At the binary-encounter-Bethe (BEB) theory on Hartree-Fock orbitals with an ωB97M-V threshold level, gaseous MoBr2(CO) (name: dibromo(carbonyl)molybdenum) (remark: not checked against measurements; Hartree-Fock's electronic state may differ from DFT's) shows a Maxwellian electron-impact ionization rate coefficient at T_e = 2 eV of 6.1e-16 m³/s, a Maxwellian electron-impact ionization rate coefficient at T_e = 3 eV of 4.4e-15 m³/s, a Maxwellian electron-impact ionization rate coefficient at T_e = 5 eV of 2.6e-14 m³/s and a Maxwellian electron-impact ionization rate coefficient at T_e = 10 eV of 1.2e-13 m³/s.

According to ωB97M-V//ωB97X-D3(BJ), gaseous TiI⁻ (triplet, anion of: titanium monoiodide) (remark: the singlet is spin-contaminated, so the true gap is probably about twice this) has an E_el(S = 0) − E_el(S = 1) of 0.45 eV.

According to a collision-limit estimate on r²SCAN-D4//PBE0-D3(BJ), the gas-phase reaction TiCl2(NH2)2 → TiCl(NH2)2 + Cl (remark: not checked against measurements) has a log₁₀ of the upper-bound high-pressure-limit rate coefficient in s⁻¹ at 200 °C of -31.1, a log₁₀ of the upper-bound high-pressure-limit rate coefficient in s⁻¹ at 300 °C of -22.8 and a log₁₀ of the upper-bound high-pressure-limit rate coefficient in s⁻¹ at 400 °C of -16.9.

At the transition-state theory on RPBE//r²SCAN+rVV10 level, the reaction NH2* + H* → NH3(g) (recombinative desorption) at two neighbouring top atoms (Ga-NH2 and Ga-H) on otherwise H-terminated GaN(0001) under +1.5% in-plane strain (θ_H = 0.75 ML, cell area 1.08 nm²) (remark: r2SCAN+rVV10 missed its lab check on barriers; the products lie above the transition state) shows a log10[k(700 °C)/s⁻¹] of 6.7, a log10[k(900 °C)/s⁻¹] of 7.7 and a log10[k(1100 °C)/s⁻¹] of 8.5.

At the ωB97M-V/SMD//B3LYP-D4 level, the first transition state in the aqueous cleavage of the Ge-O bond of GeH(GeH3)2-OH (a cluster model of germanium) by HF2⁻ (3 further explicit waters, etchant at 1 mol/L, associative path; at this point: Ge-F forms and 2 H transfers) shows a WBI(Ge–O_leaving) of 0.63, an IAO-derived charge of the germanium center of 0.55 e, a q_IAO(leaving O) of -0.83 e and a Wiberg index for the partially formed Ge-F bond of 0.09.

According to r²SCAN+rVV10, perovskite CaZrO3 ((110) film at +2% biaxial strain, space group Pnma) (remark: not checked against measurements) has an effective coordination number (ECoN) of Zr of 6, a maximum displacement d_max of Zr from its ideal site of 0.00 angstrom and a maximum displacement d_max of O from its ideal site of 0.63 angstrom.

At the optB88-vdW//r²SCAN+rVV10 level, the reaction SiMe2(C2H4CF3)(NMe2) → SiC6H13NF3* + CH3* (SiMe2(C2H4CF3)(NMe2) = (dimethylamino)dimethyl(3,3,3-trifluoropropyl)silane) on bare W(110) surface (1.13 nm² surface unit cell) (remark: r2SCAN+rVV10 missed its lab check on barriers) shows an E_TS − E_IS, with the adsorbed state as initial state (IS) of 1.04 eV and a saddle-point energy relative to the isolated reactants of -0.26 eV.

At the r2SCAN level, N migration by the vacancy mechanism in diamond cubic Si (space group Fd-3m) (path: the lowest for long-range travel, on Si's site, paired with a vacancy of Si, charge -1) (remark: it may have changed its form; this method missed its lab check) shows an E_m at -2% biaxial (001) in-plane strain, most favourable orientation of 2.779 eV.